First-principles data

zinc-blende gallium arsenide, V_{Ga}–Zn_{Ga} pair, net spin 2 μB at charge 0 and 1 μB at charge -1 by DD-r2SCAN (remark: the same atoms are lower as another defect; it has rearranged away from the named sites; one vibration describes it poorly; such barriers missed their lab check, and real ones can be far lower) -> classical capture barrier from the configuration-coordinate curves (electron capture at charge 0) 0.41 eV
an O vacancy with added 2 H near the interface of SiO2 on the polar faces of Al0.25Ga0.75N, 1.0 Å into the amorphous SiO2 from interface 1, the metal face, (0001), of Al0.25Ga0.75N against SiO2 by HISS (remark: one site in one model; includes a wider rearrangement of the stack; the passivant doesn't stay bonded at the defect; not checked against measurements) -> binding energy (positive if bound) relative to 2 free H atoms (Fermi level at the VBM of Al0.25Ga0.75N) 9.17 eV
Pbcn-phase Hf₀.₅Zr₀.₅O₂ with Al and Ta substituting 6.25% and 6.25% of the cations, respectively, clamped to the polar phase's (001) plane at 0% biaxial strain, in its own lowest orientation, one quasi-random Hf14Zr14Al2Ta2O64 cell by r2SCAN (remark: not checked against measurements) -> shortest edge of the pseudocubic cell 5.010 Å, middle edge of the pseudocubic cell 5.274 Å, longest edge of the pseudocubic cell 5.585 Å
oxygen at an interstitial site near the junction of orthorhombic-phase Hf₀.₅Zr₀.₅O₂(100) and amorphous SiO₂, 0.4 Å into the orthorhombic Hf0.5Zr0.5O2 from interface 2, bonded to 1 Hf + 1 Si + 1 Zr at charge +2, bonded to 1 Hf + 1 Si + 1 Zr at charge -2 by HSE06 (remark: one site in one model; the defect moves or rebonds away from this site; this method missed its lab check) -> transition level above valence band of orthorhombic Hf0.5Zr0.5O2 (+1/0) 1.48 eV, transition level below conduction band of orthorhombic Hf0.5Zr0.5O2 (+1/0) 4.09 eV, transition level above valence band of amorphous SiO2 (+1/0) 1.93 eV, transition level below conduction band of amorphous SiO2 (+1/0) 5.54 eV, transition level above valence band of orthorhombic Hf0.5Zr0.5O2 (0/-2) 2.42 eV, transition level below conduction band of orthorhombic Hf0.5Zr0.5O2 (0/-2) 3.15 eV
6-atom Ni cluster on hydroxylated monoclinic HfO₂(-111), with 2.3 terminal OH and 2.3 bridging OH per nm², unreacted with the surface by HSE06+D3(BJ)//r2SCAN+rVV10 (remark: the same calculation in r2SCAN+rVV10 missed its lab check) -> energy of the heaped or upright form less the flat-lying form -0.58 eV
cubic yttrium oxide, Cu_{Y}, on the Y site with 6 O neighbours at a mean 2.28 Å, net spin 2 μB at charge +2 and 1 μB at charge +1 by HSE06 (remark: the same atoms are lower as another defect; the host also self-traps holes; such energies were too low in their lab check) -> vertical photoionization energy (hole release from charge +2) 1.56 eV
a Se vacancy with added H near the interface of amorphous Al2O3 on monolayer WSe2, 1.6 Å into the monolayer WSe2 from interface 1 by HSE06+D3(BJ) (remark: one site in one model) -> net spin moment (charge state -2) 1 μB, length of the H atom's shortest bond, to W (charge state -2) 1.843 Å, intrinsic atomic orbital (IAO) charge of the H atom (charge state -2) -0.18 e, largest Hirshfeld spin of one atom, on W (charge state -2) 0.57 μB
first-order saddle point on the gas-phase protolysis pathway from SiFI₃ + HI to SiI₄ + HF, singlet path by ωB97X-D3(BJ) -> H-F distance (forming bond) 1.05 Å, H-F Mayer bond order (forming bond) 0.60
Rh at the Σ3 (110) twist grain boundary in bcc Mo, one solute atom per 0.84 nm² by RPBE (remark: only its sign in r2SCAN was checked against measurements) -> Rice-Wang change in the work of separation per solute atom (negative if embrittling) (solute left where the cleavage finds it) -0.44 eV
vacuum-separated Hf₀.₅Zr₀.₅O₂ (-111) slab containing 6 cation layers and constructed from the monoclinic structure (space group P21/c), Hf and Zr in alternate planes, bare, doped with 1 La for Hf and 1 F for O per 44 Å² cell, dopants in the second cation layer by PBEsol on r2SCAN+rVV10 geometries (remark: not checked against measurements) -> solution energy (taking up hexagonal La2O3 and HF and giving off monoclinic HfO2 and H2O) 0.080 eV per La, change on doping in the vacuum-level step (face near the dopants minus far face) 0.44 eV
amorphous indium zinc oxide with an atomic In:Zn ratio of 1:1, Zn atom (bonded to 4 O; 3.95 Å from the defect) at interstitial H (charge +1; as a hydroxyl; nearest metals Zn at 2.5 Å, Zn at 2.6 Å, Zn at 2.6 Å, In at 2.6 Å and In at 2.8 Å) by LAK on r2SCAN geometries (remark: such values missed their lab check; a learned potential made the glass; the sign means little, as η is near 1) -> quadrupole coupling C_Q of ⁶⁷Zn 23.7 MHz
vapor-phase abstraction reaction of B(CH₃)₃ with oxygen atoms producing B(CH₂)(CH₃)₂ and OH by PW6B95-D3(BJ)//ωB97X-D3(BJ) -> reaction enthalpy at 298 K -27.4 kJ/mol
wurtzite CdS (P6₃mc) containing 1.2×10²¹ cm⁻³ of Br on the S site (6.25% substitution), periodic array of neutral dopants, at the undoped r2SCAN+rVV10 lattice, no spin-orbit coupling by r2SCAN (remark: not checked against measurements) -> theoretical band gap of the undoped host 1.659 eV
transition state of the gas-phase abstraction Ta(N(CH3)2)5 + H → Ta(CH3NCH2)(N(CH3)2)4 + H2, doublet path by ωB97X-D3(BJ) -> magnitude of the imaginary frequency 1047 cm-1, total Hirshfeld charge on the first reactant's atoms 0.07 e, net spin population on the first reactant's atoms 0.47
zinc-blende CdTe (space group F-43m), interstitial F by r2SCAN+rVV10 with HSE06 band edges (remark: a lower state may be missing; spin-orbit coupling matters here, and is left out) -> transition level above valence band (+1/-1) 0.14 eV, transition level below conduction band (+1/-1) 1.44 eV
Ti(CH₃)Br₃ + Al(CH₃)₃ → Ti(CH₃)₂Br₂ + Al(CH₃)₂Br (gas-phase ligand exchange) by PW6B95-D3(BJ)//ωB97X-D3(BJ) (remark: not checked against measurements; a lower saddle may exist) -> transition-state enthalpy at 298 K (relative to the separated reactants, singlet path, step 2 of 2) -8.1 kJ/mol
AlGa₃P₄ (space group P-43m, No. 215), Pb_{Al}, an ordered alloy by DD-RSH-CAM (remark: this method missed its lab check) -> highest stable charge 1 e
amorphous indium gallium oxide with an atomic In:Ga ratio of 3:1, In atom (bonded to 6 O; 2.79 Å from the defect) at interstitial H (charge -1; as a hydroxyl; nearest metals Ga at 2.4 Å, In at 2.6 Å, In at 2.7 Å, In at 2.8 Å and In at 2.9 Å) by HSE06 on r2SCAN geometries (remark: such values missed their lab check, which had only other elements; a learned potential made the glass; metals trap two of the electrons, and in HSE06 such forms are almost never as stable as charge +1; includes a lasting rearrangement of the glass) -> quadrupole coupling C_Q of ¹¹⁵In 151 MHz
non-crystalline In–Ga–Zn oxide with [In]:[Ga]:[Zn] = 10:1:1, O atom (bonded to 2 In and 1 Zn at 1.91 to 2.11 Å), defect-free, quenched sample 5 by r2SCAN (remark: such values missed their lab check; a learned potential made the glass) -> quadrupole coupling C_Q of ¹⁷O 4.22 MHz, field-gradient asymmetry η 0.11
amorphous indium gallium oxide with an atomic In:Ga ratio of 1:1, O atom (bonded to 1 In and 2 Ga; 2.85 Å from the defect) at an O vacancy holding one H (charge -1; as H on metal; the missing O was bonded to 2 In and 1 Ga; nearest metals Ga at 1.9 Å, In at 2.3 Å, In at 2.5 Å, In at 3.6 Å and Ga at 3.7 Å) by r2SCAN (remark: such values missed their lab check; a learned potential made the glass; it may ionize in a larger cell; metals trap two of the electrons, and in HSE06 such forms are almost never as stable as charge +1) -> quadrupole coupling C_Q of ¹⁷O 4.10 MHz, field-gradient asymmetry η 0.34
the reaction CH3CH(CH3)CH3* → CH3CH(CH2)CH3* + H* on Al-terminated γ-TiAl(110) precovered with 4.4 Al(CH3) per nm², 1.37 nm² cell by r2SCAN+rVV10//rev-vdW-DF2 (remark: not checked against measurements; the slab's lower magnetic state isn't used) -> reaction energy (each species adsorbed separately) 0.95 eV
single V atom on free-standing graphene with a six-atom vacancy (one ring removed) whose 6 edge atoms are each terminated by one F by RPBE on r2SCAN+rVV10 geometries (remark: the same calculation in r2SCAN+rVV10 missed its lab check; a lower state that displaces an atom of the sheet isn't counted) -> binding energy (at its deepest site, against the free atom, positive if bound) 0.49 eV, energy relative to an adatom on the pristine sheet (at its deepest site) 0.17 eV
reaction COOH* → CO* + OH* on Al-terminated D0₂₃-ZrAl₃(110) by r2SCAN+rVV10//rev-vdW-DF2 (remark: not checked against measurements) -> reaction energy (each species adsorbed separately) -0.79 eV
Cl-terminated Si(100)-(2×1) (one Cl per dimer atom), etch step (*Si)2(*SiCl)SnCl → the surface without it + SnCl2(g) (SnCl2 leaving, with its neighbour's Cl; Sn in place of the reacting Si atom), 1.18 nm² cell by RPBE//r2SCAN+rVV10 (remark: not checked against measurements; for the first to leave a perfect terrace) -> reaction energy (to the adsorbed products, before desorption) 3.31 eV